Simulation summary

crystal; space group; system; theory; remark; result
AlN; F-43m; +2% biaxial strain in the (111) plane, other dimensions held; PW91; -; "directionally averaged hole effective mass (harmonic mean) 0.640 mₑ; elastic strain energy 12.75 meV/atom; ⟨σ∥⟩ (tension positive) 9.340 GPa"
In2Al2PBi3; #25; biaxial ε∥ = +1.2%, (010) plane; GGA-PBEsol; -; "cell parameter a 4.525 Å; cell length b 8.831 Å; unit cell dimension c 6.364 Å; mass density 6.147 g/cc; average distance from each atom to its closest neighbor 2.631 Å; shortest Bi–neighbor distance in the first coordination shell 2.754 Å"
RuNiSi4; #166; at 2 GPa; PET-OMat-S (machine-learned potential); -; volume per atom 14.2 Å^3/atom
NbTa; Pm-3m; -; PET-OMat-S (machine-learned potential); -; "Hill shear modulus 18.18 GPa; Hill Young's modulus EH 52.74 GPa; elastic modulus C11 225.3 GPa; elastic modulus C12 152.9 GPa; elastic modulus C44 11.02 GPa; Poisson's ratio (Voigt–Reuss–Hill average) 0.450"
Cs3NbO8; #121; -; SevenNet-l3i5 (machine-learned potential); -; bulk modulus B 21 GPa
Sn5Si3; #1; -; GGA-PBE; -; electronic density of states near the Fermi level (within about 0.2 eV) 0.279 states/eV per atom
SnSi3C4; #215; +1% biaxial strain parallel to (111), zero out-of-plane strain; GGA-PBEsol; -; "directionally averaged hole effective mass (harmonic mean) 0.602 mₑ; elastic strain energy 3.591 meV/atom; ⟨σ∥⟩ (tension positive) 4.970 GPa"
Li2NbAsO6; #146; -; GGA-PBE; doubtful; directionally averaged hole effective mass (harmonic mean) 3.263 mₑ
PbSc2ZrO6; #155; at 12 GPa; GGA-PBEsol; -; computed bandgap energy 2.11 eV
ZrNbN2; #187; biaxial ε∥ = +3%, (0001) plane; r2SCAN meta-GGA; -; volume per atom 11.8 Å^3/atom
Bi2FeAlO6; #146; -; GGA-PBEsol; -; "cell parameter a 5.486 Å; unit cell dimension c 13.59 Å; mass density 8.393 g/cc; average distance from each atom to its closest neighbor 2.001 Å"
Sb4Se3Te3; #12; +4.5% [010]/[100] shear strain; rev-vdW-DF2; -; "elastic strain energy 4.039 meV/atom; tangential stress 0.930 GPa"